Within one-shot HSE06 on r²SCAN+rVV10 orbitals and geometries, an unsupported (110) nanosheet comprising 8 cationic layers of m-HfO2 (P21/c) (3 H2O(ads) per side per cell, cell area 38 Å²) (remark: this method missed its lab check; sensitive to the arrangement of H; the k-mesh can miss a band edge) is found to have an ionisation potential from the bulk valence band maximum averaged over the two faces of 6.87 eV.
a free-standing (112) film of 8 cation layers cut from tetragonal (P42/nmc) Hf0.5Zr0.5O2 (indexed on a 3.6 × 3.6 × 5.2 Å cell, Hf and Zr in alternate planes, with 1 × (O replaced by 2 Cl) on each face per 37 Å² cell) was studied in r²SCAN+rVV10 (remark: not checked against measurements; the film left that phase as it relaxed, and what it became depends on the search; the k-mesh can miss a band edge), where its E_vac − E_VBM averaged over both surfaces equals 8.38 eV, its E_ea averaged over the two sides equals 4.33 eV and its calculated bandgap (counting any surface states) equals 4.0 eV.
a free-standing (101) film of 8 cation layers cut from polar orthorhombic (Pca21) ZrO2 (polar axis c, with 1 × (F⁻ added on the positive face and O replaced by F on the negative face) per 37 Å² cell) was studied in r²SCAN+rVV10 (remark: not checked against measurements; the k-mesh can miss a band edge), where its IP of the P+ surface equals 6.79 eV, its ionisation energy at the polarisation's negative face equals 7.47 eV, its EA of the positively polarized surface equals 2.64 eV, its EA of the negatively polarized surface equals 3.32 eV and its calculated bandgap (counting any surface states) equals 4.2 eV.